Calculated properties

According to optB88-vdW, monoclinic ordered Ge0.5Si0.5O2(001) in P21, No. 4 (14.3 Å thick) (remark: doubtful: it includes the strain energy of another functional's geometry) has a surface energy of 1.57 J/m².
According to PBE+rVV10L, the (10-10) surface plane of hexagonal ZrN (zirconium(III) nitride) in P63/mmc, No. 194 (11.0 Å thick) has a work function of 4.07 eV. In experiments on ZrN (Fm-3m), the work function is 3.9 eV.
According to PBE, hexagonal Co3 Ge2 in P-6m2, No. 187 has a lattice constant a of 3.930 Å, a lattice constant c of 4.868 Å, a density of 8.215 g/cm³, a mean distance to the nearest neighbour of 2.336 Å and a shortest distance between two atoms of 2.269 Å.
According to AM05, the (0001) surface of ω-Zr in P6/mmm (8.3 Å film) has a density of states within about 0.2 eV of the Fermi level of 1.458 states/eV per atom.
At the r2SCAN level, orthorhombic B2 Fe1 Ni1(100) in Pmn21, No. 31 (7.7 Å thick) (remark: doubtful) shows a work function of 5.14 eV.
According to PET-OMat-S (machine-learned potential), monoclinic ordered Ta0.5Nb0.5P in Pc, No. 7 has a volume of 16.0 Å³ per atom.
At the PBE level, cubic ordered Sc0.75In0.25N in Pm-3m, No. 221 shows an elastic Debye temperature of 706.5 K.
At the PBE level, N substituting for O (next to 2 Si and 1 Ti) in TiSiO4 in P2/c (12.5% N) shows a computed widest gap near the Fermi level of 0.822 eV and a computed gap between filled and empty levels of 0.586 eV.
At the r2SCAN+rVV10 level, the (10-10) surface of wurtzite InN in P63mc (6.1 Å film) shows an electron affinity of 4.55 eV. In experiments on InN (P63mc), the electron affinity is 5.7 eV.
At the r2SCAN level, neutral Al on the Li site in tetragonal LiAl (lithium aluminide) in I41/amd, No. 141 ((001)-oriented, in-plane biaxial strain of -0.75%, supercell size 32 atoms) shows a density of states within about 0.4 eV of the Fermi level of 0.187 states/eV per atom.
At the PBE level, the (001) surface plane of cubic PdAs2 (palladium diarsenide) in Pa-3, No. 205 (9.1 Å thick) shows a work function of 4.88 eV.
At the PET-OMat-S+D3(BJ) (machine-learned potential) level, a 2D slab of monoclinic Bi1 Sb5 Te9 in Cm, No. 8 (1 monolayer) shows a cleavage energy of 0.39 J/m².
According to PBE, a thin (11-20)-oriented layer of ordered Mg0.5Zn0.5Se (about 8 Å thick, with tellurium in place of the outermost selenium) has an electron affinity of 3.51 eV.
According to rev-vdW-DF2, a neutral Sb vacancy (site 1 of 2) in HgGeSb2Te5 in P3m1 (36-atom cell, from the pure elements) (remark: doubtful) has a defect formation energy of 1.31 eV.
At the PBE level, the (010) surface of VTaSe4 in Cmmm (8.9 Å film) shows a computed band gap of 0.00 eV.
At the WC level, a neutral missing Te atom (next to 3 Y) in trigonal Ge2 Te5 Y2 in P-3m1, No. 164 (36-atom host supercell) (remark: doubtful) shows a net spin moment of the cell of 0.338 μB and a largest spin moment on one atom of 0.030 μB.
At the PBEsol level, Mg3ZnO4 in Cmmm shows a mean electron mass of 0.30 electron masses.
According to PBEsol, trigonal Sb2 Sr1 Zn2(10-11) in P-3m1, No. 164 (6.9 Å thick) has an electron affinity of 3.79 eV.
At the HSE06 level, the (11-20) surface of PbSnSTe in R3m (4.3 Å film) shows a computed band gap of 1.72 eV.
At the PBE level, orthorhombic Ag1 Ca2 Zn1(010) in Amm2, No. 38 (6.1 Å thick) shows a density of states within about 0.2 eV of the Fermi level of 0.827 states/eV per atom.
According to PBEsol, cubic Ag1 Au1 Cu1 Sn1 in F-43m, No. 216 has a volume of 17.1 Å³ per atom.
At the r2SCAN level, a Si-on-N substitution in rhombohedral Al2 N1 P1 in R-3m, No. 166 (substitution level 1/7) (remark: doubtful: it includes the strain energy of another functional's geometry) shows a substitution energy of 2.43 eV.
According to PBE, monoclinic ordered GaP0.25As0.5Sb0.25(010) in Cm, No. 8 (10.3 Å thick) has an ionization potential of 4.88 eV.
According to PW91, wurtzite aluminium nitride(10-10) in P63mc, No. 186 (13.5 Å thick) has an electron affinity of 2.93 eV. Experiment gives AlN (P63mc) an electron affinity of 1.9 eV.
At the LDA level, half-Heusler lanthanum platinum bismuthide shows a computed band gap of 0.00 eV.
At the GFN1-xTB (tight binding) level, monoclinic ordered Al0.5Ga0.5P0.5As0.5 in Cm, No. 8 shows a highest zone-centre vibration of the computed cell of 387.9 cm⁻¹ and an energy of mixing from Ga2PAs and Al2PAs in the P3m1 structure of -38.02 meV/atom.
According to r2SCAN, monoclinic gallium sesquioxide has an energy of formation of -2.09 eV per atom. When it is measured, the formation enthalpy is -1090 kJ/mol.
At the PBEsol level, hexagonal HfSi (hafnium monosilicide) in P63/mmc, No. 194 (remark: doubtful: it includes the strain energy of another functional's geometry) shows an energy of formation of -0.45 eV per atom. Experiment gives HfSi (Pnma) a formation enthalpy of -142 kJ/mol (298 K).
At the LDA level, tetragonal Au4 Mn1(110) in I4/m, No. 87 (4.5 Å thick) shows a work function of 5.13 eV.
According to PBEsol, orthorhombic C1 Ge1 Si2(110) in Pmn21, No. 31 (9.2 Å thick) has a work function of 4.35 eV.
According to PBE, a neutral Ga-on-Al antisite (4-fold site) in GaAlNAs in P3m1 (32-atom cell) has a mean outward shift of the defect site's first shell of neighbours of 0.011 Å and a largest shift of a host atom of 0.022 Å.
At the PBE level, monoclinic ordered Hf0.5Zr0.5O2(100) in P21, No. 4 (10.2 Å thick) shows a computed smallest direct gap of 3.523 eV.